Q: What does r2SCAN ΔSCF on HSE06 geometries give for a Si atom (bonded to 3 O at 1.64 to 1.65 Å and 1 Si at 2.49 Å; 1.4 Å from the defect's centre; 4.1 Å into the amorphous SiO2 from the interface) at an O vacancy (charge 0; 5.2 Å into the amorphous SiO2 from the interface) in a stack of SiO2 film on the Si(001) substrate in model 2 (remark: atoms' shifts narrowly missed their lab check; one small model of the interface; the frozen core made Si's shifts 12% too large in test molecules)?
A: The defect-induced shift in the Si 2p binding energy of the same atom is -0.70 eV.

Q: What does r2SCAN ΔSCF give for Sn on Si's site next to interstitial Na in diamond cubic Si (Fd-3m) (charge +1, atom: Si with 3 Si at 2.31 to 2.42 Å, 1 Na at 2.54 Å and 1 Sn at 2.62 Å, 2.5 Å from the defect) (remark: such values missed their lab check; one k-point can split like atoms by about 0.3 eV; the frozen core may make Si's shifts 10 to 20% too large)?
A: The E_B(Si 2p) − E_B(Si 2p, perfect crystal) is 0.33 eV, the initial-state Si 2p binding-energy shift with respect to the pristine crystal is 0.43 eV and the final-state term of the Si 2p CLS (referenced to the defect-free bulk) is -0.10 eV.

Q: What does r2SCAN ΔSCF on HSE06 geometries give for a Si atom (bonded to 1 O at 1.57 Å and 3 N at 1.67 to 1.89 Å; 2.5 Å from the defect's centre; 0.4 Å into the amorphous Si3N4 from the interface) at an O vacancy (charge +2; 1.4 Å into the amorphous SiO2 from the interface) in a stack of SiO2 on Si3N4 (remark: atoms' shifts narrowly missed their lab check; one small model of the interface; the frozen core made Si's shifts 12% too large in test molecules)?
A: The Si 2p core-level shift with respect to the mean binding energy in the interior of a-Si3N4 without the defect is 1.92 eV.

Task: estimate the r2SCAN ΔSCF on HSE06 geometries result for a Si atom (bonded to 4 O at 1.60 to 1.62 Å; 1.7 Å into the amorphous SiO2 from the Si/SiO2 interface at the channel's upper face) in a stack of Al-doped HfO2/SiO2 on Si(001) (remark: atoms' shifts narrowly missed their lab check; one small model of the interface; the frozen core made Si's shifts 12% too large in test molecules; includes this model's interface dipole).
Answer: ΔE_B(Si 2p) referenced to the average line position inside the silicon 3.67 eV

Task: estimate the HSE06 ΔSCF result for a Si atom (bonded to 1 F at 1.59 Å and 3 C at 1.86 to 1.87 Å; bonded to the added F; 0.8 Å into the 4H-SiC from the interface at the Si face (0001) of 4H-SiC) at a Si dangling bond (backed by three C) with added F (charge 0; 0.1 Å into the 4H-SiC from the interface at the Si face (0001) of 4H-SiC) in a stack of polar-face SiO2/4H-SiC interface model 2 (remark: atoms' shifts narrowly missed their lab check; one small model of the interface; the frozen core made Si's shifts 12% too large in test molecules).
Answer: defect-induced shift in the Si 2p binding energy of the same atom 0.96 eV

Task: estimate the r2SCAN ΔSCF on HSE06 geometries result for a Si atom (bonded to 1 H at 1.51 Å and 4 O at 1.71 to 1.74 Å; bonded to the added H; 3.2 Å into the amorphous SiO2 from the interface) at interstitial H (charge -1; 4.3 Å into the amorphous SiO2 from the interface) in a stack of SiO2 on Si0.75Ge0.25(001) strained to Si (remark: atoms' shifts narrowly missed their lab check; one small model of the interface; the alloy is an ordered stand-in; the frozen core made Si's shifts 12% too large in test molecules).
Answer: defect-induced shift in the Si 2p binding energy of the same atom -2.08 eV